At the r²SCAN molecular dynamics level, the recoil ejection of Br from the surface of HBr-dosed clean amorphous InGaZnO4, 3.4 HBr/nm² (outermost Br atom with 1 Br-In bond to the surface, recoil along the outward surface normal, 1.16 nm² cell, 0 K) (remark: not checked against measurements; a learned potential made the glass) shows an outward kinetic energy of escaped bromine (estimated, 5.586 eV recoil) of 1.31 eV.